compound & space group & case & method & result \\
\hline
CrPt2Al & P4/mmm & neutral Pt vacancy, 32-atom cell & DFT-r2SCAN & DOS near E$_F$ (about ±0.4 eV) 0.481 states/eV per atom; electron spin polarization in an energy window around E$_F$ 33.96 %; net spin magnetisation per cell 31.73 Bohr magnetons; largest on-site spin moment 3.562 Bohr magnetons \\
Ca$_2$MgNi$_4$Sb$_3$ & P$\bar{4}$m2 & neutral nickel-on-antimony antisite (Ni$_\text{Sb}$) (4-fold site), supercell size: 30 atoms & DFT-PBEsol & DOS near E$_F$ (about ±0.4 eV) 0.664 states/eV per atom \\
Ti$_3$V$_8$Zr & P3m1 & substitutional tantalum impurity at the titanium site (Ta$_\text{Ti}$) (next to 1 Ti, 12 V and 3 Zr), site fraction 1/9 & DFT-PBEsol & DOS near E$_F$ (about ±0.4 eV) 1.631 states/eV per atom \\
B$_2$GeV$_5$ & I4/mcm & - & SOGGA11 & DOS near E$_F$ (about ±0.4 eV) 0.487 states/eV per atom \\
Pd$_2$Ta$_3$ & I4/mmm & substitutional gold impurity at the palladium site (Au$_\text{Pd}$), 5.56% Au-doped & HISS & DOS near E$_F$ (about ±0.4 eV) 0.496 states/eV per atom \\
Ni$_3$Pt$_3$Ti$_2$ & Pmmm & - & DFT (LDA) & DOS near E$_F$ (about ±0.4 eV) 0.612 states/eV per atom \\
NiAs-type titanium monosulphide & - & substitutional ruthenium impurity at the titanium site (Ru$_\text{Ti}$), site fraction 1/18 & HISS & DOS near E$_F$ (about ±0.4 eV) 0.450 states/eV per atom \\
Ti2CrIr & Fm-3m, cubic & - & DFT-r2SCAN & DOS near E$_F$ (about ±0.4 eV) 0.639 states/eV per atom; electron spin polarization in an energy window around E$_F$ -74.16 %; largest on-site spin moment 1.750 Bohr magnetons \\
Mg$_2$Ni$_3$Si Laves phase & - & - & OFR2 & DOS near E$_F$ (about ±0.4 eV) 0.444 states/eV per atom \\
Ge$_7$Si$_2$Sn$_5$ & R3m & neutral germanium vacancy (V$_\text{Ge}$) (site 4 of 7), supercell size: 42 atoms & HISS & DOS near E$_F$ (about ±0.4 eV) 0.144 states/eV per atom \\
C$_2$CrU & Pnma & substitutional boron impurity at the carbon site (B$_\text{C}$) (6-fold site), site fraction 1/16 & DFT-PBEsol & DOS near E$_F$ (about ±0.4 eV) 0.954 states/eV per atom \\
In$_7$Pt$_3$ & Im$\bar{3}$m & substitutional tin impurity at the platinum site (Sn$_\text{Pt}$), site fraction 1/12 & DFT-PBEsol & DOS near E$_F$ (about ±0.4 eV) 0.256 states/eV per atom \\
B20 nickel monosilicide & - & substitutional germanium impurity at the silicon site (Ge$_\text{Si}$), site fraction 1/16 & HSE03 & DOS near E$_F$ (about ±0.4 eV) 0.272 states/eV per atom \\
Al$_2$CuIr & Cmme & neutral aluminum-on-iridium antisite (Al$_\text{Ir}$), supercell size: 32 atoms & DFT-PBEsol & DOS near E$_F$ (about ±0.4 eV) 0.247 states/eV per atom \\
BaIn$_9$Rh$_2$ & P6/mmm & substitutional silver impurity at the rhodium site (Ag$_\text{Rh}$), site fraction 1/4 & MS-B86bl & DOS near E$_F$ (about ±0.4 eV) 0.369 states/eV per atom \\
AuNb & Cmme & substitutional tungsten impurity at the niobium site (W$_\text{Nb}$), site fraction 1/16 & r2SCAN+SOC & DOS near E$_F$ (about ±0.4 eV) 0.603 states/eV per atom \\